According to PBEsol, Sr2Cr2O5 (Pmmm) (at the lattice parameters of Sr2Ti2O5) has a N(E) within ~0.2 eV of E_F of 0.680 states/eV per atom and a spin polarisation near the Fermi level of 85.81 %.

At the r2SCAN level, RuCo3Ni2 (Amm2) shows a N(E) within ~0.2 eV of E_F of 0.874 states/eV per atom, a spin polarisation near the Fermi level of -43.16 %, a G_H of 98.84 GPa, a VRH Young's modulus of 259.0 GPa, a largest local spin magnetic moment μ_spin of 2.036 Bohr magnetons and a polycrystalline Poisson's ratio ν (Hill average) of 0.310.